Simulation summary

GaInBi2O6 [P21/c] was studied in r2SCAN, where its electrons per atom (filled shells, O 2p) equals 5.0 and its band centre from the valence band top (filled shells, O 2p) equals -2.67 eV.